r²SCAN run on tetragonal Gd2Hg [I4/mmm], (110) face finished: surface energy per unit area = 1.03 J m-2
r²SCAN+rVV10 run on monoclinic In4Se3S2 [C2/m], (100) face finished: surface energy per unit area = 0.29 J m-2
r²SCAN+rVV10 run on triclinic In7NbSe20 [P1], (110) face finished: surface energy per unit area = 0.21 J m-2
r²SCAN run on cubic Ta3Ga2N [P4132], (210) face finished: surface energy per unit area = 2.09 J m-2
r²SCAN+rVV10 run on orthorhombic Y2TeS2 [Immm], (011) face finished: surface energy per unit area = 0.52 J m-2
r²SCAN run on orthorhombic ZnBe2S3 [Cmc21], (100) face finished: surface energy per unit area = 0.56 J m-2
r²SCAN run on hexagonal ZnMoN2 [P63mc], (10-10) face finished: surface energy per unit area = 2.60 J m-2
r²SCAN run on monoclinic LaIrO4 [P21/c], (100) face finished: surface energy per unit area = 0.75 J m-2
r²SCAN run on tetragonal Ta2Pd3 [I4/mmm], (001) face finished: surface energy per unit area = 1.25 J m-2
r²SCAN run on cubic Nb3As [Pm-3n], (210) face finished: surface energy per unit area = 2.09 J m-2
r²SCAN+rVV10 run on tetragonal HgCd4Te5 [I-4], (121) face finished: surface energy per unit area = 0.44 J m-2
r²SCAN run on tetragonal Ta4CoBe [P4/mcc], (100) face, spin-unpolarized finished: surface energy per unit area = 2.99 J m-2
r²SCAN run on tetragonal BaSr3Ti4O12 [I4mm], (211) face finished: surface energy per unit area = 1.16 J m-2
r²SCAN+rVV10 run on orthorhombic Cs2AgNbS4 [Fddd], (013) face finished: surface energy per unit area = 0.27 J m-2
r²SCAN run on tetragonal Ta5Sb4 [I4/m], (120) face (remark: perhaps lowered by a distortion) finished: surface energy per unit area = 0.98 J m-2
r²SCAN+rVV10 run on triclinic Sb(N3)3 (antimony(III) azide) [P-1], (121) face finished: surface energy per unit area = 0.19 J m-2
r²SCAN run on monoclinic Zr2Ta2C3 [C2/m], (201) face finished: surface energy per unit area = 2.48 J m-2
r²SCAN run on vasilite (Pd16S7), (111) face finished: surface energy per unit area = 1.07 J m-2
r²SCAN run on orthorhombic Mg7Pt2Au2 [Imm2], (112) face finished: surface energy per unit area = 1.06 J m-2
r²SCAN run on tetragonal BaZnGa3 [I4mm], (100) face finished: surface energy per unit area = 0.79 J m-2
r²SCAN run on orthorhombic BaYAgSe3 [Cmcm], (010) face finished: surface energy per unit area = 0.56 J m-2
r²SCAN run on triclinic CuGa8(BF4)7F4 [P1], (-211) face finished: surface energy per unit area = 0.07 J m-2
r²SCAN run on hexagonal Nd3TiSb5 [P63/mcm], (10-10) face finished: surface energy per unit area = 0.55 J m-2
DFT-LDA run on orthorhombic LiRu3Al4 [Pmmm], (001) face finished: surface energy per unit area = 1.96 J m-2